DFT results

According to DFT-LDA, orthorhombic ZrMoS₄ (Pmmn, no. 59) has a density of states within about 0.4 eV of the Fermi level of 0.569 states/eV per atom.